First-principles data

Compound & Space group & Case & Theory & Remark & Result \\
\hline
Sc2SiTe & R-3m & - & DFT-r2SCAN & - & formation enthalpy -1.07 eV/atom \\
Ge2S & Cmcm & - & r2SCAN+D4 & - & ρ 4.24 g/cc; energy above the convex hull of competing phases 76 meV per atom; electronic density of states at the Fermi level N(EF) 0.00 per eV per atom \\
TiNiRh2 & P4/mmm & (1 1 1) facet, spin-unpolarized & DFT-r2SCAN & - & E_surf 2.39 J/m^2 \\
La4Pb3 & I-43d & (3 1 0) facet & the study of a molecule's splitting in DFT (r2SCAN, on a path from the gas that only a learned potential relaxed) & on the LaPb2 side of (310) & dissociative adsorption barrier of gas-phase N2 (r2SCAN) 0.00 eV \\
LaFeAl4 & Pmma & - & DFT-r2SCAN & - & V/N 18.5 Å3/atom \\
In2TeSe2 & Cc & - & DFT-r2SCAN & - & calculated VBM–CBM gap 0.59 eV \\
Ti3AlC4 & Pm-3m & dilute Pb impurity & DFT-r2SCAN & - & dissolution energy of lead 3.73 eV; dissolution energy of lead at saturation 3.73 eV; ΔV_rel(Pb) 19.9 Å^3 \\
AcAl12 & I4/mmm & (001) surface & DFT-r2SCAN & - & E_surf 0.94 J/m^2 \\